Co (P63/mmc), Sc on Co's site at the basal ⟨a⟩ edge dislocation, Burgers vector 1/3⟨11-20⟩, line along ⟨1-100⟩, glide plane (0001), one defect per 8.7 Å of line
functional: RPBE
shortest interatomic distance to Sc at the core: 2.55 Å
Löwdin charge on Sc at the dislocation core: 0.07 e
m_Hirshfeld(Sc) at the dislocation core: 0.37 μB
core-centre distance of the minimum-energy site: 2.2 Å
Voronoi excess volume of its most favourable core site before segregation: 5.4 %

Sc_i in amorphous InGaZnO4, total cell charge +3, mean over cells of the lowest-energy site
functional: DFT-r2SCAN
remark: this method missed its lab check; a learned potential made the glass
first-neighbour distance of the Sc atom: 2.02 Å